Simulation summary

Ca4HoO(BO3)3 [Cm, no. 8] was studied in r2SCAN, where its largest Pockels coefficient equals 2.14 pm/V, its largest n3r equals 11.4 pm/V and its largest n3r over the permittivity along the field equals 1.08 pm/V.
D03 Fe3Ge was studied in PBEsol, where its plasma energy (carriers by spin, majority) equals 3.3 eV, its states at Fermi level (carriers by spin, majority) equals 0.18 per eV per atom, its electron phonon coupling lambda (carriers by spin, majority) equals 0.13, its transport electron phonon coupling (carriers by spin, majority) equals 0.13, its plasma energy (carriers by spin, minority) equals 2.6 eV and its states at Fermi level (carriers by spin, minority) equals 0.45 per eV per atom.
CsKNa2Li12Si4O16 [I4/m, no. 87] was studied in HSE06, where its electronic permittivity equals 2.57, its refractive index equals 1.60, its birefringence equals 0.008, its reflectance below the gap equals 0.054 and its electronic polarisability equals 31.6 Å³ per formula unit.
Ag6RhF12 [R-3, no. 148] was studied in r2SCAN, where its rms displacement at 298 K (Ag, c) equals 0.126 Å, its rms displacement at 298 K (Ag, perpendicular to c) equals 0.132 Å, its rms displacement at 298 K (Rh, c) equals 0.106 Å, its rms displacement at 298 K (Rh, perpendicular to c) equals 0.106 Å, its rms displacement at 298 K (F, c) equals 0.164 Å and its rms displacement at 298 K (F, perpendicular to c) equals 0.161 Å.
LiB2N2H11 [P21/c, no. 14] was studied in r²SCAN+rVV10, where its mean phonon frequency (Li) equals 335 cm-1, its mean phonon frequency (B) equals 642 cm-1, its mean phonon frequency (N) equals 591 cm-1 and its mean phonon frequency (H) equals 1529 cm-1.
Within r²SCAN+rVV10, RbCaSb [P4/nmm, no. 129] is found to have a highest phonon frequency of 234 cm-1, a mean phonon frequency of 105 cm-1, a Debye temperature of the mean phonon frequency of 201 K, a widest phonon gap of 21 cm-1, a zero point energy of 19.5 meV/atom and an isochoric specific heat at 298 K of 0.294 J/(g K).
SrRuO4 [I41/a, no. 88] was studied in r2SCAN, where its magnetic moment equals 0.00 μB/atom.
Electrons in the conduction band of KLa2NbO6 [C2/m, no. 12] was studied in r²SCAN with spin–orbit coupling, where its Seebeck coefficient at 600 K (doping 1e+18 per cm³) equals -712 μV/K, its Seebeck coefficient at 600 K (doping 1e+19 per cm³) equals -513 μV/K, its Seebeck coefficient at 600 K (doping 1e+20 per cm³) equals -315 μV/K and its Seebeck coefficient at 600 K (doping 1e+21 per cm³) equals -122 μV/K.
BaCa4Co2N4 [P4/ncc, no. 130] (at 300 kelvin) was studied in r2SCAN, where its cubic forces at classical thermal displacements percent of harmonic equals 20, its four phonon percent of heat carrying phonons scattering equals 5 and its tunnelling percent of conductivity equals 10.
Hg2OI [C2/c] was studied in r²SCAN+rVV10, where its rms displacement along one axis at 0 K (Hg) equals 0.042 Å, its rms displacement along one axis at 0 K (O) equals 0.060 Å and its rms displacement along one axis at 0 K (I) equals 0.050 Å.
Within r2SCAN, Ho6WO12 [R-3] is found to have a rms displacement along one axis at 0 K (Ho) of 0.030 Å, a rms displacement along one axis at 0 K (W) of 0.026 Å and a rms displacement along one axis at 0 K (O) of 0.054 Å.
Within r2SCAN, LaRhTeO6 [P-31c, no. 163] is found to have a rms displacement along one axis at 298 K (La) of 0.076 Å, a rms displacement along one axis at 298 K (Rh) of 0.061 Å, a rms displacement along one axis at 298 K (Te) of 0.061 Å and a rms displacement along one axis at 298 K (O) of 0.086 Å.